Computed values

1. dititanium nitride in P42/mnm, point defect Pt_N: RPBE on r²SCAN geometries (remark: not checked against measurements) solution energy (against bulk Pt and N2) 5.84 eV
2. lithium interstitial in hydrogenated SiCN glass, 21 at.% hydrogen, defect charge +1, E_F at mid-gap, mean over cells (lowest-energy site in each): r²SCAN+rVV10 on r²SCAN geometries (remark: not checked against measurements; the glass is a bond-switching model; the guest binds to a flaw of the glass in some cells; the glass settled further in some cells) solution energy (against bulk Li) -1.24 eV, solution energy (against a free Li atom) -2.86 eV
3. an extra Rb atom in amorphous SiO2, charge +1, Fermi level at mid-gap, mean over cells' lowest sites: PBEsol on r²SCAN geometries (remark: not checked against measurements; a learned potential made the glass) solution energy (against bulk Rb) -2.27 eV, solution energy (against a free Rb atom) -3.10 eV
4. H-free amorphous silicon oxycarbide (9% C) with one extra Zn atom, defect charge 0, energetically preferred site of each cell, arithmetic mean over cells: r2SCAN (remark: not checked against measurements; the glass is a bond-switching model) solution energy (against bulk Zn) 0.98 eV, solution energy (against a free Zn atom) -0.49 eV
5. vitreous SiO2, one Ar atom, most favorable site in one cell, center to nearest glass atom 3.05 Å before insertion, shortest contact after insertion 3.10 Å for Ar–O: r²SCAN+rVV10 (remark: not checked against measurements; a learned potential made the glass) solution energy (from the free gas, negative if bound) -0.22 eV, zero-point correction to the solution energy 0.01 eV
6. interstitial Sb in amorphous InGaZnO4, defect charge +5, E_F at mid-gap, mean over cells (lowest-energy site in each): PBEsol on r²SCAN geometries (remark: not checked against measurements; a learned potential made the glass) solution energy (against bulk Sb) -2.15 eV, solution energy (against a free Sb atom) -5.25 eV
7. amorphous hydrogenated silicon carbonitride (a-SiCN:H) containing 21 at.% hydrogen (Si46N32C26H28 model), one NH3 molecule, most favorable site in one cell, center to nearest glass atom 2.33 Å before insertion, shortest contact after insertion 2.18 Å for N–H: r²SCAN+rVV10 (remark: not checked against measurements; the glass is a bond-switching model; for the intact gas, which may also react with the glass) solution energy (from the free gas, negative if bound) -0.73 eV, zero-point correction to the solution energy 0.05 eV
8. interstitial Ru in organosilicate glass (SiCOH) with a CH3/Si ratio of 2/3, defect charge +2, E_F at mid-gap, mean over cells (lowest-energy site in each): HSE06 on r²SCAN geometries (remark: not checked against measurements; the glass is a bond-switching model) solution energy (against a free Ru atom) 0.72 eV